1. monoclinic HfO₂, Y replacing Hf adjacent to Ta replacing Hf, charge +1, spin 1/2, about C1 symmetry, nucleus: O with 2 Hf at 2.14 to 2.15 Å and 1 Y at 2.37 Å, with the most spin: PBEsol on HSE06 geometries ¹⁷O isotropic hyperfine coupling constant -17.6 MHz, ¹⁷O anisotropic HFCC A_aniso (A∥ = A_iso + 2A_aniso) -68.2 MHz, e²qQ/h for ¹⁷O -7.62 MHz, Voronoi atomic spin population ρ 0.468 electrons